Calculated properties

WRuN2 in #9
functional: GGA-PBEsol
electronic density of states near the Fermi level (within about 0.4 eV): 0.422 states/eV per atom

VHfTaC3 in #164, under uniaxial strain of +1.6% in the [0001] direction
functional: rSCAN
electronic density of states near the Fermi level (within about 0.4 eV): 0.338 states/eV per atom

ordered Hf0.25Zr0.75N in #12, under uniaxial strain of +1.2% in the [100] direction
functional: r²SCAN
electronic density of states near the Fermi level (within about 0.4 eV): 0.309 states/eV per atom

Ta2NbCo9 in P-3m1, at 10 GPa
functional: revTPSS
electronic density of states near the Fermi level (within about 0.4 eV): 0.882 states/eV per atom

Hf2Ni3Si4 in Cmce, +1% biaxial strain in the (001) plane
functional: GGA-PBEsol
electronic density of states near the Fermi level (within about 0.4 eV): 0.400 states/eV per atom
strain energy per atom: 2.856 meV atom⁻¹
average in-plane stress (tensile positive): 3.377 GPa

Pb3CdTe4 in #139
functional: r²SCAN
electronic density of states near the Fermi level (within about 0.4 eV): 0.199 states/eV per atom
ΔE relative to the Imma configuration: 5.508 meV atom⁻¹

body-centered cubic arsenic
functional: PBE+D3(BJ)
electronic density of states near the Fermi level (within about 0.4 eV): 0.523 states/eV per atom
ΔE (vs. Pm-3m phase): 303.2 meV atom⁻¹

Hf2WMo3N6 in P3m1, at 6 GPa
functional: GGA-PBEsol
electronic density of states near the Fermi level (within about 0.4 eV): 0.379 states/eV per atom

V3WO8 in Cmmm
functional: GGA-PBEsol
electronic density of states near the Fermi level (within about 0.4 eV): 0.499 states/eV per atom
spin polarization near the Fermi level: 51.58 %
max. atomic spin moment ms: 1.057 Bohr magnetons

La2Mn3Ir3Ge4 in #10, (001) in-plane biaxial strain of +0.75%
functional: GGA-PBE
electronic density of states near the Fermi level (within about 0.4 eV): 0.598 states/eV per atom
spin polarization near the Fermi level: -33.38 %
max. atomic spin moment ms: 3.064 Bohr magnetons

OsSe2 (osmium diselenide) in #205, -3.6% (001) biaxial strain, out-of-plane dimension fixed
functional: GGA-PBEsol
electronic density of states near the Fermi level (within about 0.4 eV): 0.075 states/eV per atom
average in-plane stress (tensile positive): -20.32 GPa

Li2NbSe2 in #115, 100% unlike-species pairs, P-4m2 ordering
functional: MS2
electronic density of states near the Fermi level (within about 0.4 eV): 0.762 states/eV per atom

La2Pd2ZnSn in Pc, -1.2% biaxial strain in the (100) plane
functional: r²SCAN
electronic density of states near the Fermi level (within about 0.4 eV): 0.612 states/eV per atom
strain energy per atom: 1.589 meV atom⁻¹
average in-plane stress (tensile positive): -0.928 GPa

InB2Sb3 in #187
functional: PBE+D3(BJ)
electronic density of states near the Fermi level (within about 0.4 eV): 0.340 states/eV per atom

ordered Zr0.5Ti0.5Nb2N3 in #5, P = 3 GPa
functional: DFT-LDA
electronic density of states near the Fermi level (within about 0.4 eV): 0.380 states/eV per atom

Ta3VS10 in Cm
functional: r2SCAN+rVV10
electronic density of states near the Fermi level (within about 0.4 eV): 0.340 states/eV per atom